First-principles data

| formula | symmetry | functional | remark | ΔE_mix vs. P-3m1 NbS2 and P-3m1 WS2 [meV per atom] |
|---|---|---|---|---|
| NbS4W | P2/m | SevenNet-l3i5 (machine-learned potential) | doubtful: it includes the strain energy of another functional's geometry | 16.62 |